Simulation summary

formula & system & method & remark & polar cation–anion offset (out of plane, cation plane no. 1) [Å] & polar cation–anion offset (out of plane, cation plane no. 2) [Å] & polar cation–anion offset (out of plane, cation plane no. 3) [Å] & polar cation–anion offset (out of plane, cation plane no. 4) [Å] & polar cation–anion offset (out of plane, cation plane no. 5) [Å] & polar cation–anion offset (out of plane, cation plane no. 6) [Å] \\
\hline
shorted thin-film capacitor of wurtzite-structured Al$_{0.67}$Sc$_{0.33}$N(0001) with Ti-terminated TiN(111) as top and bottom electrodes & 8 cation planes thick, ordered alloy with zigzag chains of the rarer cation, rock-salt TiN strained to fit the film, single domain, with Si in place of all the outermost cations at its top interface, polarized toward the top interface, planes counted from the interface that the polarization points away from & r2SCAN+rVV10 & not checked against measurements; the electrode is strained by up to 5.6% & 0.63 & 0.53 & 0.54 & 0.54 & 0.53 & 0.55 \\